Calculated properties

With r2SCAN, we obtain for Sc8Co2Ru in C2/m an avg. Bader vol. (Sc) of 14.4 Å^3, an avg. Bader vol. (Co) of 32.6 Å^3 and an avg. Bader vol. (Ru) of 40.2 Å^3.